Computed values

Compound, Space group, Case, Theory, Remark, Result
B27 TiSi (100), -, thickness t = 16.3 Å, LDA, -, density of states within about 0.2 eV of the Fermi energy 0.506 states/eV per atom
ordered Ge0.4Si0.6, P-1, "indium substitutional on germanium (next to 2 Ge and 2 Si), site fraction 1/16", LDA, -, calculated largest energy gap near the Fermi level 0.347 eV; calculated energy separation between the highest filled and lowest empty states 0.000 eV
hexagonal close-packed Ru (0001), -, thickness t = 8.6 Å, PBE, -, density of states within about 0.2 eV of the Fermi energy 1.265 states/eV per atom
TiMoRh3Co3, P4mm, "ruthenium substitutional on cobalt (next to 4 Co, 4 Mo and 4 Rh), site fraction 1/12", PBEsol, -, unit-cell parameter a 3.698 Å; lattice constant c 7.356 Å; mean dopant-site bond length (CN = 12) 2.606 Å; ΔV/V (per-atom volumes) 0.952 %
orthorhombic CaCl2, Pnnm, "Sb substituting for Ca, 12.5% Sb", r²SCAN, -, unit-cell parameter a 6.368 Å; cell parameter along the b axis 6.382 Å; lattice constant c 4.274 Å; mean dopant-site bond length (CN = 6) 2.900 Å; ΔV/V (per-atom volumes) 3.020 %
Mn3NiTi2O8, R-3m, -, PBEsol, not the ground state, mean atomic volume 10.9 Å^3/atom
InAs, -, "(110) film, about 9 Å thick, with Sb for the outermost As", PBE, -, ionization potential 4.30 eV
MoSBr, F-43m, "neutral sulfur vacancy, 24-atom simulation cell", HSE06@PBE, -, calculated largest energy gap near the Fermi level 1.642 eV; calculated energy separation between the highest filled and lowest empty states 1.642 eV